DFT results

At the r2SCAN level, substitutional molybdenum on the gallium site (Mo<sub>Ga</sub>) in wurtzite GaN (spin state with total moment 1 μB for defect charge +2 and 2 μB for defect charge +1) (remark: such energies were too low in their lab check) shows a vertical emission energy for radiative electron capture at charge state +2 of 0.97 eV, an E<sub>abs</sub> for electron photoemission to the conduction band from q = +1 (vertical) of 2.10 eV, a vertical photoluminescence energy for hole capture at charge +1 of 0.26 eV and an E<sub>abs</sub> for hole photoemission to the valence band from q = +2 (vertical) of 1.40 eV.

According to harmonic transition-state theory on RPBE//rev-vdW-DF2, HCN* dissociation to CN* + H* on the RhAl(110) surface exposing both Al and Rh has a log10 k<sub>f</sub>(200 °C) in s⁻¹ of 8.7, a log10 k<sub>f</sub>(300 °C) in s⁻¹ of 9.7, a log10 k<sub>f</sub>(400 °C) in s⁻¹ of 10.4, a 300 °C reverse rate constant per site at unit coverages, log10(k/s⁻¹) of 5.7 and a log10 of the reaction probability per incident gas molecule at 300 °C of -2.5.